Computed values

Y6RuRh5(010) surface (space group Cmmm), 21.5 Å film | DFT-PBEsol | surface energy σ 1.48 J/m2
MgZn2O3, (10-10) slab, about 10 Å thick ({211} on the underlying cubic axes) | DFT-r2SCAN (remark: doubtful: the gap is so narrow that the bands may be crossed or inverted) | calculated minimum direct energy gap 0.136 eV
VWCr2 (space group P4/mmm), neutral V-on-W antisite, 32-atom cell | HSEsol | density of states within about 0.4 eV of the Fermi energy 0.514 states/eV per atom
Ir4Bi4TeS3 (space group R3) | MS2 (remark: doubtful: it includes the strain energy of another functional's geometry) | mixing enthalpy with respect to P213 IrBiTe and P213 IrBiS 43.23 meV atom⁻¹